{"compound": "Mo1 Pt2", "space_group": "Immm", "system": "(110)-oriented surface, film thickness 11.3 Å", "method": "r²SCAN+SOC", "calculated E_g [eV]": 0.00}
{"compound": "In2Al2AsSb3", "space_group": "P1", "method": "PET-OMAD-S+D3(BJ) (machine-learned potential)", "isotropic shear modulus μ (Hill approximation) [GPa]": 23.51, "VRH Young's modulus [GPa]": 61.40, "Poisson's ratio (Voigt–Reuss–Hill average)": 0.306, "Vickers hardness (empirical model) [GPa]": 3.550, "speed of sound (longitudinal, polycrystalline) [km/s]": 4.029, "speed of sound (shear waves, polycrystal) [km/s]": 2.131}
{"compound": "C3 Ge3 Si4", "space_group": "Cm", "system": "neutral Si vacancy (V_Si) (next to 2 C), 30-site supercell", "method": "DFT (r2SCAN)", "remark": "doubtful: the result may have an error that comes from the set-up or the analysis", "mean radial shift ⟨Δr⟩ of the defect's first neighbours (negative if inward) [Å]": 0.095}
{"compound": "TeSe2", "space_group": "C2", "system": "neutral O interstitial, 24-atom cell, Te-rich", "method": "DFT (LDA)", "remark": "doubtful: it includes the strain energy of another functional's geometry", "formation energy [eV]": -0.83}
{"compound": "Mo3 W4", "space_group": "R3m", "system": "neutral W vacancy (V_W) (next to 5 Mo and 3 W), 28-atom simulation cell, Mo-rich chemical potentials", "method": "DFT-PBEsol", "formation energy [eV]": 3.20}
{"compound": "Ge1 O8 Si1 Sn2", "space_group": "Imm2", "system": "W incorporated on the Sn sublattice (W_Sn) (site 2 of 2), on 1 of 8 sublattice sites", "method": "DFT (r2SCAN)", "remark": "doubtful", "M_tot per cell [μ_B]": 1.926, "maximum atom-resolved spin moment [μ_B]": 0.966}
{"compound": "Li1 Te2 Ti1", "space_group": "P-3m1", "method": "DFT-PBEsol", "volume per atom [Å³ per atom]": 22.3}
{"compound": "orthorhombic SiSe2", "space_group": "Ibam", "system": "Pt substituting for Si, 1 in 12", "measured": "undoped SiSe2 (phase not stated): band gap = 2.4 eV", "method": "r²SCANh", "calculated widest gap in the density of states around E_F [eV]": 1.453, "calculated E_gap (HOMO-LUMO) [eV]": 1.453}